First-principles data

Q: What does r2SCAN+rVV10 give for C$_{16}$H$_{14}$N$_2$NiO$_5$ [P$\bar{1}$]?
A: The calculated electronic band gap is 1.96 eV.